First-principles data

According to vdW-DF2, ordered Ta0.5Nb0.5As (Imm2) (remark: without LO-TO splitting) has a highest phonon wavenumber at q = 0 (without LO–TO splitting) of 234 cm⁻¹. According to optB88-vdW, HgBr2 (Cmc21) (at 3 GPa) (remark: without LO-TO splitting) has a highest phonon wavenumber at q = 0 (without LO–TO splitting) of 180 cm⁻¹. At the PBEsol0 level, ordered Sc0.4Al0.4Ga0.2N (R-3m) (remark: without LO-TO splitting) shows a highest phonon wavenumber at q = 0 (without LO–TO splitting) of 793 cm⁻¹. At the DFT (PBEsol) level, MgHfNbAg (P4mm) (remark: without LO-TO splitting) shows a highest phonon wavenumber at q = 0 (without LO–TO splitting) of 245 cm⁻¹. According to PET-OMat-S+D3(BJ) (machine-learned potential), Cu2ZnTiS4 (Pmn2_1) (remark: without LO-TO splitting) has a highest phonon wavenumber at q = 0 (without LO–TO splitting) of 433 cm⁻¹. At the PET-OMat-S (machine-learned potential) level, TiTaNb2W4 (C2/m) (remark: without LO-TO splitting) shows a highest phonon wavenumber at q = 0 (without LO–TO splitting) of 267 cm⁻¹. According to DFT (PBEsol), FePtSe4 (P2_1/c) (remark: doubtful; without LO-TO splitting) has a highest phonon wavenumber at q = 0 (without LO–TO splitting) of 282 cm⁻¹. At the DFT (PBEsol) level, nickel trialuminide (NiAl3) (Pmmm) ((001) in-plane biaxial strain of -1.6%) (remark: without LO-TO splitting) shows a highest phonon wavenumber at q = 0 (without LO–TO splitting) of 363 cm⁻¹.